* ordered Mg0.5Zn4.5Ag [R-3m, no. 166]: r2SCAN Ag 4d PDOS per atom integrated over occupied states 9.9, occupied Ag 4d band centre relative to EF -5.12 eV, Zn 3d PDOS per atom integrated over occupied states 10, occupied Zn 3d band centre relative to EF -8.09 eV